Simulation summary

formula & case & functional & remark & result \\
\hline
am-InGaZnO$_{4}$ & Zn atom (neighbours O at 1.89, 1.94 and 2.08 Å; H at 1.66 Å; nearest metal Zn at 2.98 Å; 1.66 Å from the defect) at an O vacancy holding one H (charge -1; as H on metal; the missing O was bonded to 1 In and 3 Zn; nearest metals Zn at 1.7 Å, Zn at 1.9 Å, Zn at 2.6 Å, In at 3.1 Å and Ga at 3.3 Å) & HSE06 ΔSCF on r2SCAN geometries & not checked against measurements; a learned potential made the glass; metals trap two of the electrons, and in HSE06 such forms are almost never as stable as charge +1; without the cell's charged background, about 0.2 eV higher per unit of positive charge & core-level Zn 2p binding-energy shift (relative to its element's mean in the defect-free film) 0.00 eV \\
Q³ α-cristobalite SiO$_{2}$(101) surface (4.9 SiOH nm⁻²) & band of the bend of OH bonded to Si (mixed with the motion of the slab's own bonds; Si-O stretch of OH bonded to Si; the higher in wavenumber of 2 such; 5 modes per cell) at the reacting site before the step O-H* + Si(nPr)(OMe)3 → O-Si(nPr)(OMe)2* + MeOH, cell area 1.6 nm² & r2SCAN+rVV10 & - & share of the named motion in the band 61 % \\
NH$_{2}$/NH-terminated amorphous Si$_{3}$N$_{4}$ (4.3 NH$_{2}$/nm², 4.3 NH/nm²) & reaction N-H* + MoO2Cl2 → N-MoO2Cl* + HCl at a full inhibitor layer of pinacolborane (bound by HBpin + H* → BC6H12O2* + H2; 1.7 per nm²), less one molecule per cell,, 1.16 nm² surface unit cell, gas-phase pressure of 10 Pa & transition-state theory on optB88-vdW//r2SCAN+rVV10 & not checked against measurements; its edge-sharing tetrahedra may be unusually reactive; one patch of a glass that a learned potential made; the slab has a lower form; with estimated vibrations & Arrhenius activation energy of the reaction from the adsorbed state (400 °C) 1.25 eV; log10 of the rate constant of the reaction from the adsorbed state in s⁻¹ (400 °C) 3.8; log10 of the reverse rate constant in s⁻¹ (400 °C) 9.9; Arrhenius activation energy of desorption of the gaseous product (400 °C) 0.54 eV; log10 of the rate constant of desorption of the gaseous product in s⁻¹ (400 °C) 11.3; log10 of the reaction probability per collision (400 °C) -2.2 \\
pre-reaction complex for the gas-phase abstraction reaction Zn(C$_{2}$H$_{5}$)$_{2}$ + H → Zn(CH$_{3}$CH)(C$_{2}$H$_{5}$) + H$_{2}$ & 2S+1 = 2 & PW6B95-D3(BJ)//ωB97X-D3(BJ) & not checked against measurements & enthalpy at 298 K relative to the separated reactants -72.8 kJ/mol \\
intact Si–O bond near the amorphous HfO$_{2}$/amorphous SiO$_{2}$ interface & 1.3 Å into the amorphous SiO2 from interface 1, total charge 0, reaction: Si-O + H2 → Si-H + H-O & RPBE & one path at one site in one model; the products have a lower arrangement; not checked against measurements & energy of the final state relative to the neutral site alone and H2 in the gas 3.15 eV \\
amorphous HfO2 with 6.7 OH per nm² & reaction [CH3O3S]* + HfCp(NMe2)3 → NMe2* + [CH3O3S]Hf(C5H5)(NMe2)2* (HfCp(NMe2)3 = (cyclopentadienyl)tris(dimethylamido)hafnium) at a full inhibitor layer of methanesulfonic acid (bound by MeSO3H + OH* → CH3SO3* + H2O; 4.2 per nm²), less one molecule per cell,, 1.19 nm² cell & optB88-vdW//r2SCAN+rVV10 & not checked against measurements; from a constrained structure, not a true saddle; one patch of a glass that a learned potential made; the reference layer relaxed to a lower form & transition-state energy (relative to the separated reactants) 0.68 eV; activation barrier (from the adsorbed state) 1.81 eV \\
butanal adsorbed on 4H-SiC(0001), with one OH on each top Si atom & molecular adsorbate, areal density 1.02 nm⁻² & r2SCAN+rVV10 & an idealized termination & deformation energy of the surface 0.14 eV; deformation energy of the adsorbate 0.01 eV; interaction energy of the deformed adsorbate and surface -0.64 eV; nonlocal dispersion term of the adsorption energy -0.30 eV \\
loss of one H atom from adsorbed CHC(C)OH to the Cu(111) surface, leaving CHC(C)O* and H* & - & r2SCAN+rVV10//rev-vdW-DF2 & not checked against measurements & reaction energy (each species adsorbed separately) 0.73 eV \\
a-Al$_{2}$O$_{3}$ with OH coverage of 7.2 nm⁻² & C atom (in CO2; bonded to 2 O, and to O of the surface) of reacted CO2 (turned into CHO3 (with OH from the slab, on Al)), 0.90 nm⁻² coverage & r2SCAN on r2SCAN+rVV10 geometries & one small patch, and a learned potential made the glass; the surface is metastable, as it has a lower form; other products may be lower & Bader charge of C (ground state) 2.31 e \\
loss of one O atom from adsorbed HCOO to the Ru(0001) surface, leaving HCO* and O* & - & optB88-vdW//rev-vdW-DF2 & not checked against measurements & reaction energy (each species adsorbed separately) -0.09 eV \\
the gas-phase ion-pair formation e⁻ + SH(NMe2) → SH⁻ + NMe2⁺ + e⁻ & - & PBE0-D3(BJ)//ωB97X-D3(BJ) & not checked against measurements; a ground state's spin is unsure; the ion is taken intact, though it has a lower isomer & thermochemical threshold energy at 0 K 8.93 eV \\
gas-phase reaction Mg(EtCp)2 + H2O → Mg(EtCp)(OH) + EtCpH & - & PBE0-D3(BJ) & not checked against measurements & reaction enthalpy at 298 K 43.6 kJ/mol; reaction entropy at 298 K and 1 bar 63 J/(mol K) \\
Si & vanadium at an interstitial site, 1 × 10^20 defects per cm^3, each with charge +2 and 3 unpaired electrons, no phonon scattering by free carriers & PBEsol (partly with r2SCAN force constants) + T-matrix and Boltzmann transport & the same calculation in r2SCAN missed its lab check on dopants that give free carriers; leaves out scattering by the defect's spin or reorientation & lattice thermal conductivity at 300 K (with only the defect's force-constant change, as if it had no mass) 101 W/(m K) \\
bare Mo(110) surface & bis(tert-butylimido)bis(dimethylamido)molybdenum adsorbed on a full inhibitor layer of aniline (bound by aniline → C6H6N* + ½ H2; 2.6 per nm²), less one molecule per cell,, 1.54 nm² supercell & rev-vdW-DF2//r2SCAN+rVV10 & not checked against measurements & molecular adsorption energy (negative if bound) -0.91 eV \\
bare monoclinic ZrO2(-111) & etch step CH3F(g) → CH3 (on 1 O) + F (on 1 Zr) (CH3F breaking its C-F bond), 1.33 nm² cell & r2SCAN+rVV10 & - & F-C distance at the transition state (a bond that the reaction breaks) 1.94 Å; lower bound on the transition state's imaginary frequency 585 cm-1 \\
HfI$_{4}$/diamond(100)-(2×1) with one H on every dimer atom & molecular adsorbate, areal density 0.99 nm⁻² & rev-vdW-DF2//r2SCAN+rVV10 & not checked against measurements & adsorption energy (negative if bound) -0.47 eV \\